Calculated properties

When ZnMnO3 (space group Cmcm, #63) is calculated with GGA-PBEsol, the volume is 13.5 Å³/atom. When Cs2PbF2Br4 (space group I4/mmm, #139) is calculated with PET-MAD-S 1.6 (machine-learned potential), the volume is 34.0 Å³/atom. When Pb2Hg6Se4Te3S (space group Fmm2, #42) is calculated with GGA-PBEsol, the volume is 32.8 Å³/atom. We ran HSE06 hybrid DFT on Ta2Re (space group I4/mmm, #139) and found that its volume is 16.7 Å³/atom.